Calculated properties

compound & system & functional & Voronoi spin population of the atom [electrons] \\
\hline
Si-I & interstitial Ru atom, charge 0, spin 1, about Td symmetry, nucleus: Ru with 10 Si at 2.43 to 2.74 Å, part of the defect and with the most spin & DD-PBE0 on HSE06 geometries & 0.932 \\